unsupported (101) nanosheet comprising 6 cationic layers of t-HfO2 (P42/nmc), indexed on a 3.6 × 3.6 × 5.2 Å cell, bare, doped with 1 Nb for Hf and 1 N for O per 45 Å² cell, dopants in the middle layers by r2SCAN on r2SCAN+rVV10 geometries (remark: not checked against measurements; the doped film is only metastable) -> solution energy (taking up monoclinic NbON and giving off monoclinic HfO2) 0.542 eV per Nb, magnitude of the change in the vacuum-level step ΔE_vac due to doping 0.03 eV